First-principles data

DFT-HSE06 run on Ba3MgO in Pm-3m, (001) in-plane biaxial strain of -1% finished: minimum optical phonon frequency ω_min at the Γ point (imaginary modes negative) = -67.03 cm-1